Computed values

formula; symmetry; system; theory; remark; result
Ba2 Sb1; I4/mmm; uniaxial [110] strain of -1.5%, laterally clamped; PBEsol; doubtful; density of states N(E) averaged over approximately E_F ± 0.2 eV 0.696 states/eV per atom
Ga1 Ir1 Mg1; I4mm; (001) biaxial strain, ε_∥ = +2%, ε_⊥ = 0; HSE06; -; "density of states N(E) averaged over approximately E_F ± 0.2 eV 0.296 states/eV per atom; mean Fermi velocity ⟨v_F⟩ 3.322 10⁵ m/s; elastic strain energy 12.85 meV/atom; average in-plane stress (σ_xx + σ_yy)/2 (tensile > 0) 6.244 GPa"
Au1 Nb1; Pmma; -; MS-B86bl; -; density of states N(E) averaged over approximately E_F ± 0.2 eV 0.723 states/eV per atom
In1 Pt1 Rh1 Ti1; I-4m2; -; HSE06; -; density of states N(E) averaged over approximately E_F ± 0.2 eV 0.114 states/eV per atom